{"formula": "Zr4Ni4Ge3Si", "sg": "P-43m", "xc": "r2SCAN+rVV10", "cell volume per atom [A^3/atom]": 16.5}
{"formula": "Ga2 Mg2 S3 Te2", "sg": "No. 164", "xc": "r2SCAN+rVV10", "cell volume per atom [A^3/atom]": 23.9}
{"formula": "(011)-oriented Cu2 Ge1 Te3 surface", "sg": "No. 44", "xc": "DFT (r2SCAN)", "surface energy per unit area [J/m2]": 0.40}
{"formula": "PbV2O7", "sg": "Pa-3", "xc": "r2SCAN+U", "formation energy [eV atom⁻¹]": -1.90}
{"formula": "(301)-oriented Al4 Cu1 Ti7 surface", "sg": "No. 6", "xc": "DFT (r2SCAN)", "surface energy per unit area [J/m2]": 1.84}
{"formula": "Al4Si", "sg": "I4/m", "xc": "DFT (r2SCAN)", "mean E_vac for a set of vacancies [eV]": 0.52}
{"formula": "Al2 Te3", "sg": "No. 36", "xc": "hybrid DFT (HSE06)", "formation energy [eV atom⁻¹]": -0.56, "experimental value": "Al2 Te3 (phase not stated): formation enthalpy -78 kcal/mol (298 K, combustion microbomb calorimetry)"}
{"formula": "Al2 Cr3 O12", "sg": "No. 14", "xc": "DFT (r2SCAN)", "calculated band gap [eV]": 2.58}
{"formula": "N9 Pd8 Zr12", "sg": "No. 148", "xc": "DFT (r2SCAN)", "net spin moment [μ_B/atom]": 0.00}
{"formula": "(110)-oriented Ag1 Ga1 S3 Zn1 surface", "sg": "No. 20", "xc": "DFT (r2SCAN)", "surface energy per unit area [J/m2]": 0.45}
{"formula": "Ag1 Au1 O4 Y2", "sg": "No. 187", "case": "N on the O site (N_O)", "xc": "r2SCAN, against HSE06's band edges", "EA − EV of the dopant [eV]": 1.46, "deepest defect level measured from the nearest band edge [eV]": 1.46}
{"formula": "Al1 Ir1", "sg": "No. 198", "xc": "hybrid DFT (HSE06)", "calculated band gap [eV]": 0.26}
{"formula": "ScAl19As20", "sg": "P-4", "xc": "DFT (r2SCAN)", "ρ [g/cm^3]": 3.69, "energy above the convex hull of competing phases [meV atom⁻¹]": 36, "E_coh [eV atom⁻¹]": 3.88}
{"formula": "CoN", "sg": "P42/mnm", "case": "(100) surface", "xc": "DFT (r2SCAN)", "surface energy per unit area [J/m2]": 1.28}
{"formula": "Cs1 La1 Te2", "sg": "No. 166", "xc": "DFT (r2SCAN)", "calculated band gap [eV]": 1.99}
{"formula": "Ac3 O4", "sg": "No. 162", "xc": "DFT (r2SCAN)", "formation energy [eV atom⁻¹]": -3.39}